Simulation summary

* WAu(110) surface in Pm-3m, 18.1 Å film: optB88-vdW (remark: doubtful: it includes the strain energy of another functional's geometry) specific surface energy -0.33 J m-2
* PtNi3Si4(010) surface in P21/m, 5.1 Å film: r²SCAN specific surface energy 1.82 J m-2